Calculated properties

formula	case	method	remark	result
Al$_{2}$SiO$_{5}$ with an amorphous structure	reaction Al-O + HBr → Al-Br + H-O of one molecule with one Al-O bond, prior to adsorption, one representative bond of length 1.91 Å between the Al to be attacked (bound to 6 O) and the leaving O (bound to 3 Al, at 95° and 164° to the bond)	r2SCAN+rVV10	a learned potential made the glass	attacked-Al Bader charge 2.53 e; net atomic charge of the leaving O from Bader analysis -1.64 e
LaAlO$_{3}$ with an amorphous structure	reaction Al-O + H2S → Al-SH + H-O of one molecule with one Al-O bond, final state for a typical Al–O bond (1.76 Å), Al coordinated by 4 O, leaving O coordinated by 2 Al and 1 La, angles to the bond 120° and 134°	r2SCAN+rVV10	a learned potential made the glass; other bonds change too; the molecule falls apart with no barrier; the attacked bond doesn't fully break	attacked-Al Bader charge 2.46 e; net atomic charge of the leaving O from Bader analysis -1.53 e; AIM charge on the sulfur atom from the reactant molecule -0.71 e; atoms-in-molecules (AIM) net charge of the transferred hydrogen 0.65 e